Simulation summary

| Crystal | Space group | Case | Functional | Remark | Result | experiment |
|---|---|---|---|---|---|---|
| (001) rutile vanadium(IV) oxide surface | P4<sub>2</sub>/mnm | 4.3 Å slab | PBE+U | doubtful: it includes the strain energy of another functional's geometry | surface energy 1.5 J/m2 | - |
| Zn<sub>5</sub>HgSe<sub>6</sub> | Pm | neutral missing zinc atom (site 1 of 5), 24-atom simulation cell, with respect to the elemental phases | PBEsol | - | formation energy 3.0 eV | - |
| Ta5Sb2As2 | C2/m | - | PET-OMAD-S (machine-learned potential) | - | volume 19 Å³/atom | - |
| ordered Hf<sub>0.8</sub>Zr<sub>0.2</sub>C | R-3m | neutral zirconium antisite on the hafnium site (site 2 of 2), 30-atom host supercell | PBE | - | density of states within about 0.4 eV of the Fermi level 0.148 states/eV per atom | - |
| ordered Hf<sub>0.5</sub>Ti<sub>0.5</sub>S<sub>2</sub> | P-3m1 | - | LDA | doubtful: the gap is so narrow that the bands may be crossed or inverted | computed band gap 0.0 eV | - |
| Mg3SeTe2 | P63mc | - | PBE | - | lattice constant a 4.488 Å; lattice constant c 21.87 Å; density 3.543 g/cm³; mean distance to the nearest neighbour 2.701 Å; shortest distance between two atoms 2.592 Å | - |
| aluminum(III) oxide | R-3 | - | PBE | - | formation energy -3.0 eV/atom | Al2O3 (phase not stated): formation enthalpy -1676 kJ/mol (298.15 K) |
| ordered W<sub>0.5</sub>Mo<sub>0.5</sub>S<sub>2</sub> | P-6m2 | antimony incorporated on the sulfur sublattice (next to 3 W), 1-in-16 replacement | SevenNet-l3i5 (machine-learned potential) | doubtful: it includes the strain energy of another functional's geometry | substitution energy 2.0 eV | - |
| body-centered tetragonal indium metal | - | substitutional cadmium atom, 1-in-27 replacement | PBEsol | - | substitution energy 0.1 eV | - |
| BiSb<sub>3</sub>Te<sub>4</sub>Se<sub>2</sub> | - | two-dimensional crystal | SevenNet-l3i5 (machine-learned potential) | - | energy of mixing from Bi2Te2Se and Sb2Te2Se as such sheets 4.729 meV/atom | - |
| MgZnO2 | Pmn21 | (100) surface, 8.3 Å film | rigid-ion Morse (force field) | - | surface energy 1.3 J/m2 | - |
| ordered Cu<sub>2</sub>Sb<sub>0.75</sub>As<sub>0.25</sub> | P4mm | neutral arsenic antisite on the antimony site (site 3 of 3), 24-atom simulation cell, with respect to the elemental phases | PBEsol | - | formation energy 0.0 eV | - |
| ordered Ge<sub>2.5</sub>Si<sub>0.5</sub>N<sub>4</sub> | R-3m | - | LDA | doubtful: it includes the strain energy of another functional's geometry | formation energy -0.6 eV/atom | - |
| monoclinic tungstia | P2<sub>1</sub>/c | neutral missing oxygen atom (site 3 of 6), 32-atom host supercell | PBEsol | doubtful | net spin moment of the cell 0.214 μB; largest spin moment on one atom 0.048 μB | - |
| L12 AuPd<sub>3</sub> | - | - | PET-OMat-S (machine-learned potential) | - | volume 16 Å³/atom | - |
| KMnS2 | C2/c | - | PBE | - | largest spin moment on one atom 1.692 μB | - |
| B<sub>4</sub>PN<sub>3</sub> | P-43m | - | PET-OMAD-S (machine-learned potential) | - | bulk modulus 280 GPa | - |
| ordered W<sub>0.25</sub>Mo<sub>0.75</sub>O<sub>3</sub> | Amm2 | - | r2SCAN+rVV10 | doubtful | mean electron effective mass 0.28 m_e | - |
| ZnSnSSe | R3m | two-dimensional crystal, N = 2 layers | rVV10 | doubtful | ionization energy 5.3 eV | - |
| yttrium monoaluminate | Imma | neutral missing yttrium atom, 40-atom host supercell | r²SCAN | - | mean outward shift of the defect site's first shell of neighbours 0.126 Å; largest shift of a host atom 0.158 Å | - |
| ordered LiMg<sub>0.75</sub>Hg<sub>0.25</sub> | Im-3m | - | r²SCAN | - | volume 19 Å³/atom | - |
| MgLa2TiO6 | R-3 | (11-20) surface, 11.1 Å film | PET-OMat-S (machine-learned potential) | - | surface energy 0.9 J/m2 | - |
| GaAl2P3 | P3m1 | (11-20) surface, 5.8 Å film | AM05 | - | ionization energy 5.3 eV | - |
| CrMoSi<sub>2</sub> | P2<sub>1</sub> | - | PET-OMat-S (machine-learned potential) | - | lowest optical phonon at the zone centre (negative if imaginary) 142.7 cm⁻¹ | - |
| Ti<sub>2</sub>NBr | P-6m2 | - | PBE | - | lowest optical phonon at the zone centre (negative if imaginary) 147.0 cm⁻¹ | - |
| WMoS2Se2 | P-6m2 | neutral Se-on-Mo antisite, 24-atom cell | PBE+D3(BJ) | - | mean outward shift of the defect site's first shell of neighbours 0.187 Å; largest shift of a host atom 0.458 Å | - |
| (100) PtRb<sub>3</sub>O<sub>2</sub> surface | P4<sub>2</sub>/mnm | 6.5 Å slab | PBE | - | mean distance to the nearest neighbour 2.299 Å; distance between the film's outermost nuclei 4.888 Å; shortest distance between two atoms 1.902 Å | - |
| Pd<sub>3</sub>Pt<sub>2</sub>Ti<sub>3</sub>Si<sub>8</sub> | Pm | neutral missing platinum atom (11-fold site), 32-atom host supercell | PBEsol | - | mean outward shift of the defect site's first shell of neighbours -0.068 Å; largest shift of a host atom 0.318 Å | - |
| Ti<sub>2</sub>BaAs<sub>2</sub>O | P4/mmm | neutral interstitial arsenic, 24-atom simulation cell, with respect to the elemental phases | PBEsol | doubtful: it includes the strain energy of another functional's geometry | formation energy 1.2 eV | - |
| ordered Sn<sub>1.5</sub>Si<sub>3.5</sub>C | Cm | - | r²SCAN | - | density of states within about 0.4 eV of the Fermi level 0.226 states/eV per atom | - |
| Ga<sub>2</sub>InAs<sub>2</sub>Sb | P3m1 | - | PET-OMAD-S (machine-learned potential) | - | lowest optical phonon at the zone centre (negative if imaginary) 40.71 cm⁻¹ | - |
| HgPt<sub>3</sub> | Pm-3m | zinc incorporated on the mercury sublattice, 1-in-8 replacement | r²SCAN | - | density of states within about 0.4 eV of the Fermi level 0.832 states/eV per atom | - |